Computed values

BaCuCmTe3 (Cmcm)
functional: r2SCAN+rVV10
total magnetization: 0.00 μB per formula unit

Cm3Re2O10 (C2/m)
functional: DFT-r2SCAN
total magnetization: 0.00 μB per formula unit

ScCm2NbO7 (Imma)
functional: DFT-r2SCAN
total magnetization: 0.00 μB per formula unit

YbAl3CmO7 (Cmm2)
functional: DFT-r2SCAN
total magnetization: 0.00 μB per formula unit

CmCuZnP2 (P3m1)
functional: DFT-r2SCAN
total magnetization: 7 μB per formula unit
volume magnetization μ_0M: 0.90 T
spin polarization at the Fermi level: 100 %

CmH2Cl (P-3m1)
functional: r2SCAN+rVV10
total magnetization: 0.00 μB per formula unit

CmZnAl3 (I4mm)
functional: DFT-r2SCAN
total magnetization: 0.00 μB per formula unit

La6CmO12 (R-3)
functional: DFT-r2SCAN
total magnetization: 4 μB per formula unit
volume magnetization μ_0M: 0.15 T

Np2CmO6 (P-3m1)
functional: DFT-r2SCAN
total magnetization: 12 μB per formula unit
volume magnetization μ_0M: 1.17 T
spin polarization at the Fermi level: 100 %

NpCm2O6 (P-3m1)
functional: r2SCAN+U
total magnetization: 15 μB per formula unit
volume magnetization μ_0M: 1.46 T
spin polarization at the Fermi level: 100 %

Cm3AsSe2 (Immm)
functional: r2SCAN+rVV10
total magnetization: 0.00 μB per formula unit